1. amorphous-phase InGaZnO$_{4}$, In atom (bonded to 6 O; 2.71 Å from the defect) at interstitial H (charge +1; as a hydroxyl; nearest metals Zn at 2.4 Å, In at 2.7 Å, In at 2.9 Å, Zn at 2.9 Å and In at 2.9 Å): LAK on r²SCAN geometries (remark: such values missed their lab check, which had only other elements; a learned potential made the glass; includes a lasting rearrangement of the glass) quadrupole coupling C_Q of ¹¹⁵In -212 MHz